Computed values

crystal; symmetry; system; method; V/N [A^3/atom]
Sc4Sb2PS; P4/mmm; -; PET-OMAD-S (machine-learned potential); 21.3
PdS2Br6; P-1; at 8 GPa; rev-vdW-DF2; 22.2